Compound & Space group & System & Functional & Remark & Result \\
\hline
amorphous In-Ga-Zn oxide (In:Ga:Zn = 2:3:1) & - & O atom (bonded to 3 Ga at 1.85 to 1.95 Å), defect-free, quenched sample 1 & LAK on r2SCAN geometries & such values missed their lab check; a learned potential made the glass & NQCC C_Q for ¹⁷O 5.40 MHz \\
GeAsSe & Pnna & B in an interstitial position (B_i) & r2SCAN+rVV10 with HSE06 band edges & a charge may not be stable; a lower state may be missing; the guest may have taken a host atom's site & (3+/+) charge transition level above the VBM 0.10 eV; (3+/+) charge transition level below the CBM 2.17 eV \\
In-Ga-Zn oxide (amorphous, 10:1:1 metal atomic ratio) & - & In atom (bonded to 6 O; 3.30 Å from the defect) at interstitial H (charge +1; as a hydroxyl; nearest metals Ga at 2.4 Å, In at 2.6 Å, In at 2.9 Å, In at 3.1 Å and In at 3.3 Å) & HSE06 on r2SCAN geometries & such values missed their lab check, which had only other elements; a learned potential made the glass; includes a lasting rearrangement of the glass & C_Q (e²qQ/h) of ¹¹⁵In 343 MHz \\
a-InGaZnO4 cooled at a rate of 3 × 10¹² K/s & - & O atom (bonded to 1 Ga and 3 Zn; 3.05 Å from the defect) at an O vacancy holding two H (charge 0; as two H on metals; the missing O was bonded to 2 In, 1 Ga and 1 Zn; nearest metals Ga at 1.7 Å, Zn at 2.0 Å, In at 2.2 Å, In at 2.6 Å and Zn at 3.3 Å) & LAK on r2SCAN geometries & such values missed their lab check; a learned potential made the glass & NQCC C_Q for ¹⁷O 2.22 MHz \\
addition reaction MoOF4 + SiH2Cl2 → Mo(SiH2ClO)ClF4 in the gas phase & - & - & PBE0-D3(BJ)//ωB97X-D3(BJ) & not checked against measurements & ΔH of reaction at 298 K 27.9 kJ mol⁻¹ \\
diamond cubic Si & - & S substitutional (SSi), charge +1, spin 1/2, about C3v symmetry, nucleus: Si with 3 Si at 2.35 Å and 1 S at 2.45 Å, with the most spin, mean of 3 alike & HSE06 & - & spin-up minus spin-down electron count in the atom's Voronoi cell 0.117 electrons; s-orbital spin population in the atom's PAW sphere 0.004 electrons; spin-up minus spin-down p occupation in the atom's PAW sphere 0.039 electrons \\
Rh & Fm-3m & Co on Rh's site at the coherent twin boundary on (111) & PBEsol on r2SCAN geometries & not checked against measurements & segregation energy at the site closest to the fault plane (negative = bound) -0.061 eV; ΔE_seg (most favorable site near the fault, negative = segregation favored) -0.034 eV \\
short-circuited Pt(001)/PbTiO3(001)/Pt(001) capacitor with a tetragonal P4mm film & - & 17-cation-layer film, PbO termination, biaxial epitaxial strain of -3%, fcc-Pt strained to the film lattice, abrupt monodomain model & PBEsol with a finer k-mesh on r2SCAN+rVV10 geometries & the same calculation in HSE06 missed its lab check; a band edge may be pinned at the Fermi level & electron Schottky barrier height with polarization pointing away from the interface 1.49 eV; conduction-band offset from the electrode Fermi level (P toward the interface) 0.74 eV; hole barrier height for polarization directed away from the interface 0.24 eV; hole Schottky barrier height with polarization pointing toward the interface 1.00 eV \\
Co(EtCp)2 adsorbed on α-cristobalite SiO2(101) with 4.9 single silanols per nm² & - & coverage 0.61 per nm², intact & RPBE-D3//r2SCAN+rVV10 & the same calculation in r2SCAN+rVV10 missed its lab check & E_ads (negative for stable adsorption) -0.79 eV \\
O-vacancy defect in an a-Ga-Zn-O film composition of Ga:Zn = 2:1 (atomic) & - & 168-atom cell, configuration 1 & HSE06 (relaxed in HSE06) & a learned potential made the glass; not checked against measurements; the RPA puts such levels lower in energy & thermodynamic (+2/0) level measured downwards from the conduction band minimum, with the site optimized separately for each charge state 0.20 eV \\
an adlayer of Al(CH3) on Cu(111) & - & 0.9 nm² cell & rev-vdW-DF2 & not checked against measurements; the surface itself rearranges; at best metastable in rev-vdW-DF2 & mean energy of formation per adsorbate from Al(s), CH4(g) and H2(g) at 12.2 per nm² 0.59 eV \\
gaseous Cu(OtBu) & - & name: (tert-butoxo)copper & ωB97M-V without VV10//ωB97X-D3(BJ) & - & magnitude of the dipole moment 3.70 D \\
free pair of neutral germanium and technetium atoms & - & lowest electronic state found, head-on collision, vs. center-of-mass energy & scalar-relativistic PBE0 & not checked against measurements & distance of closest approach at 1000 eV 0.618 Å; distance of closest approach at 3000 eV 0.4448 Å \\
the reaction CH3NHCHC* → CH2NHCHC* + H* on Ni(111) & - & - & rev-vdW-DF2 & not checked against measurements & reaction energy relative to isolated adsorbed species, without coadsorbate interactions 0.15 eV \\
Mo monovacancy in 4% biaxially tensile-strained freestanding single-layer 2H-MoS2 & - & - & rev-vdW-DF2 & such values missed their lab check & (+/0) charge transition level above the VBM -0.31 eV; (+/0) charge transition level below the CBM 1.22 eV; defect level ε(+1/0) with respect to the vacuum level -6.25 eV; (0/-) charge transition level above the VBM 0.40 eV; (0/-) charge transition level below the CBM 0.50 eV; defect level ε(0/-1) with respect to the vacuum level -5.54 eV \\
bare TiSi2 (C54) (001) & - & trimethoxy(propyl)silane adsorbed, surface cell area 1.57 nm² & r2SCAN+rVV10 & a lower, reacted state exists; includes a rearrangement of the surface; the slab has a lower form & minimum O(molecule)–Ti(surface) distance 2.01 Å; shortest Si(molecule)–Si(surface) distance 2.43 Å; maximum Si-O bond strain in the molecule on adsorption 16 %; net Bader charge of the adsorbed molecule -0.62 e \\
Pca2₁ HfO2 with 6.25% Ce on the cation sites & - & no applied stress, Hf30Ce2O64 quasirandom supercell (one configuration), homogeneous reversal via polar-spacer layer interchange & PBEsol & the same calculation in r2SCAN+rVV10 missed its lab check; another path to the same state is lower; real films switch at far lower fields & E_c (intrinsic, max. path slope, forward) 15.9 MV/cm; backward intrinsic coercive field (maximum-slope estimate from the switching path) 15.8 MV/cm \\
gaseous (SiCl3)2O & - & name: hexachlorodisiloxane & ωB97X-D3(BJ) & - & Si-Cl bond distance 2.017 Å; Si-O bond distance 1.618 Å \\
In-Ga-Zn oxide (amorphous, 2:1:1 metal atomic ratio) & - & O atom (bonded to 2 In and 1 Zn at 1.88 to 2.12 Å), quenched sample no. 4, free of defects & r2SCAN & such values missed their lab check; a learned potential made the glass & NQCC C_Q for ¹⁷O 4.03 MHz; η (EFG) 0.10 \\
SiBrCl3_ads → SiBrCl2_ads + Cl_ads on silicon-terminated Mo3Si(110) & - & - & r2SCAN+rVV10//rev-vdW-DF2 & the same calculation in rev-vdW-DF2 missed its lab check; DFT didn't follow the whole path & apparent activation energy relative to the gas-phase reactant -0.27 eV \\
amorphous In-Ga mixed oxide with a molar In-to-Ga ratio of 3:1 & - & O atom (bonded to 3 In; 3.21 Å from the defect) at interstitial H (charge -1; as a hydroxyl; nearest metals In at 2.6 Å, In at 2.7 Å, In at 2.8 Å, In at 2.9 Å and In at 3.1 Å) & r2SCAN & not checked against measurements; a learned potential made the glass; it may ionize in a larger cell; metals trap two of the electrons, and in HSE06 such forms are almost never as stable as charge +1; without the cell's charged background, about 0.2 eV higher per unit of positive charge; with the core hole its sign may differ & initial-state chemical shift of the O 1s binding energy from its mean in the defect-free film -0.37 eV; initial-state oxygen 1s core-electron binding energy minus that of the same atom without the defect -0.01 eV \\
the aqueous oxidation of the Ge-Si bond of Ge(SiH3)2(OH)-SiH3 (a cluster model of SiGe) by H2O2 & - & 3 further explicit waters, etchant at 1 mol/L, multistep oxidation & r2SCAN-D4/SMD//B3LYP-D4 & this method missed its lab check & free energy of the pre-reaction complex with respect to the isolated reactants at 25 °C 13.3 kJ mol⁻¹; G_rel of the 1st TS (Si–O formation with 2-fold H transfer, 25 °C, separated reactants as reference) 62.4 kJ mol⁻¹; relative Gibbs free energy of Int1 (bond unbroken, 25 °C, separated reactants = 0) 52.3 kJ mol⁻¹; ΔG_TS2 relative to the free reactants (Ge-Si breaking, T = 25 °C) 64.0 kJ mol⁻¹; ΔG(INT2) vs. separated reactants (bond broken, site left vacant, 25 °C) 49.9 kJ mol⁻¹; Gibbs energy of the third transition state relative to the separated reactants (Ge-O forms, O-O breaks and 2 H transfers, 25 °C) 67.0 kJ/mol \\
pre-reaction complex for the gas-phase abstraction reaction NiCl2 + H → NiCl + HCl & - & S = 1/2 & ωB97X-D3(BJ) & - & ΔS with respect to the free reactants at 298 K and 1 bar -93.6 J/(mol K); r(Ni–H) for the extra bond linking the two reactants 1.40 Å; Ni-H Mayer bond order (extra bond between the reactants) 0.82; Hirshfeld charge of the first reactant fragment -0.08 e; sum of atomic spin populations over the first reactant 1.08 \\
4H-SiC & - & In replacing C (InC), polytype 4H, site C_h, q = -1, N_def = 1E20 cm^-3, carrier scattering excluded, direction-averaged & r2SCAN + T-matrix and Boltzmann transport & this method missed its lab check on dopants that give free carriers; the defect's scattering is probably a little low & κ_L (300 K, boundary MFP 20 nm) 23.1 W/m·K; κ_L (300 K, boundary MFP 100 nm) 46.4 W/m·K; κ_L (300 K, boundary MFP 1000 nm) 73.4 W/m·K \\